Calculated properties

At the HSE06 level, AlAg4Y (space group F-43m, cubic) (remark: doubtful: the average over energy may be far from the value at the Fermi level itself, and can even change the other way) shows a density of states within about 0.2 eV of the Fermi level of 0.126 states/eV per atom. At the MS2 level, Ga2Pd2Lu (space group I4/mmm, tetragonal) (in the LuPd2Si2 lattice) shows a density of states within about 0.2 eV of the Fermi level of 0.569 states/eV per atom. Measurements on unstrained SrRuO3 (perovskite, Pnma) find an ordered moment of 1.4 μB (for Ru, neutron diffraction). At the LDA level, tetragonal monostrontium ruthenate (space group I4/mcm, tetragonal) (under uniaxial strain of +2% in the [001] direction) shows a density of states within about 0.2 eV of the Fermi level of 0.725 states/eV per atom, a spin polarisation near the Fermi level of -9.22 % and a largest spin moment on one atom of 0.769 μB. At the r2SCAN level, AlPtSr2 (space group R3m, rhombohedral) (under uniaxial strain of +1% in the [11-20] direction) shows a density of states within about 0.2 eV of the Fermi level of 0.776 states/eV per atom, a mean Fermi velocity of 4.471 10⁵ m/s, an energy relative to the unstrained cell of 0.455 meV/atom and a uniaxial stress, positive in tension of 0.298 GPa. In experiments on unstrained MnAl (τ, P4/mmm), the ordered moment is 1.94 μB (for Mn). At the r2SCAN+SOC level, tau-manganese aluminum (-0.8% (110) biaxial strain) shows a density of states within about 0.2 eV of the Fermi level of 0.506 states/eV per atom, a largest spin moment on one atom of 2.810 μB and a largest orbital moment on one atom, in size of 0.013 μB. At the r2SCAN+SOC level, Ag2LaSrSi2 (space group P-3m1, trigonal) (in the SrLaAg2Ge2 lattice) shows a density of states within about 0.2 eV of the Fermi level of 0.587 states/eV per atom. According to AM05, Sn3PtBa (space group I4mm, tetragonal) has a density of states within about 0.2 eV of the Fermi level of 0.329 states/eV per atom. According to MS-PBEl, CsKPF6 (space group P3m1) has a density of states within about 0.2 eV of the Fermi level of 0.465 states/eV per atom. According to HSE06, WNbCN (space group Pmn21, orthorhombic) has a density of states within about 0.2 eV of the Fermi level of 0.061 states/eV per atom. According to PBEsol, SnPd2Lu (space group Fm-3m, cubic) (in the ScPd2Sn lattice) has a density of states within about 0.2 eV of the Fermi level of 0.424 states/eV per atom, a mean Fermi velocity of 5.635 10⁵ m/s, a Drude plasma energy (mean over directions) of 4.683 eV and a resistivity times mean free path, ρλ (mean over directions) of 13.92 10⁻¹⁶ Ω m². At the SCAN level, AgPtLu2 (space group P4/mmm, tetragonal) shows a density of states within about 0.2 eV of the Fermi level of 0.507 states/eV per atom and a mean Fermi velocity of 7.202 10⁵ m/s. At the r2SCAN level, PtIr5 (space group Cmmm, orthorhombic) (+1% (001) biaxial strain) shows a density of states within about 0.2 eV of the Fermi level of 0.979 states/eV per atom, an energy relative to the unstrained cell of 5.326 meV/atom and a mean in-plane stress, positive in tension of 5.794 GPa.